Sc₄RhPd₂Au (space group R3̄m, No. 166) by r2SCAN => unit-cell parameter a 4.659 Å, cell length c 22.92 Å, ρ_calc 8.006 g/cm^3, average nearest-neighbor distance ⟨dNN⟩ 2.780 Å, separation of the closest pair of atoms 2.753 Å